We ran rev-vdW-DF2 on NH<sub>2</sub>NH* on Mo(321) at an acac precoverage of 1.8 nm⁻² (1.67 nm² cell, acac: acetylacetonate) (remark: the layer has a lower arrangement that the search missed) and found that its shortest bond from adsorbate N to surface Mo is 2.17 Å, its N-H bond length within the adsorbate is 1.03 Å and its N-N bond length within the adsorbate is 1.47 Å.